Calculated properties

With r2SCAN+rVV10, we obtain for the (100) surface plane of PbCdBr₄ (space group P2/c) an IP of 7.07 eV.

Calculations on the (310) surface plane of Ba₄Zn₅As₄O₃ (space group Pmna) with r2SCAN meta-GGA yield an IP of 4.05 eV.

With r2SCAN meta-GGA, we obtain for the (010) surface plane of KZn₄P₃ (space group Cmcm) an IP of 3.51 eV.

Calculations on the (112̄3) surface plane of SrCd₂As₆O₁₈ (space group R3̄m) with r2SCAN+rVV10 yield an IP of 7.46 eV.

With r2SCAN+rVV10, we obtain for the (110) surface plane of CuBe₂AlTe₄ (space group Pmn2₁) an IP of 5.28 eV.

With r2SCAN+rVV10, we obtain for the (010) surface plane of CuZnGa₂Al(NH₃)Se₅S (space group Pmn2₁) an IP of 1.69 eV.

Calculations on the (100) surface plane of strontium monogermanide (space group P2₁/c) with r2SCAN meta-GGA yield an IP of 2.31 eV.

With r2SCAN meta-GGA, we obtain for the (010) surface plane of MgZnAlO₂(BO₃) (space group P2/m) an IP of 6.10 eV.

With r2SCAN+U, we obtain for the (110) surface of MnGa2O4 (space group P4122) an IP of 5.24 eV.

Calculations on the (010) surface of AgAuSc2O4 (space group Pbcm) with r2SCAN+rVV10 yield an IP of 5.41 eV.

Calculations on the (101̄) surface plane of CaTiTeO₆ (space group P2₁/c) with r2SCAN meta-GGA yield an IP of 7.30 eV.

With r2SCAN+rVV10, we obtain for the (111) surface plane of NaLi₂Sb (space group Fm3̄m) an IP of 2.60 eV.